First-principles data

Task: estimate the HSE06-D3//r2SCAN+rVV10 result for 3-hexyne adsorbed on amorphous SiO2 with 2.1 OSiMe3 and 2.1 OH per nm² (coverage 0.69 per nm², reacted: C7H13 (with CH3 from the surface, on Si)) (remark: not checked against measurements; one small patch, and a learned potential made the glass; the surface is metastable, as it has a lower form; other products may be lower).
Answer: reactive adsorption energy from the gas (negative if exothermic) -1.66 eV

Q: What does r2SCAN+rVV10 give for CO adsorbed on Si(100)-(2×1) with one OH and one H per dimer, all OH on the same side of the row (coverage 0.85 per nm², reacted: its C on 2 Si, inserted into a surface bond, and in the surface 1 Si-Si bond opened) (remark: not checked against measurements; other products may be lower)?
A: The reactive adsorption energy from the gas (negative if exothermic) is -0.48 eV.

Task: estimate the RPBE-D3//r2SCAN+rVV10 result for SiMe3Cl adsorbed on fluorinated monoclinic HfO2(001), with 7.6 bridging F per nm² (coverage 0.95 per nm², reacted: split into SiC3H9 (on O) and Cl (on Hf), 1 Si-Cl bond opened) (remark: not checked against measurements; one of several forms of this termination; the surface is metastable, as it has a lower form; other products may be lower).
Answer: reactive adsorption energy from the gas (negative if exothermic) -0.93 eV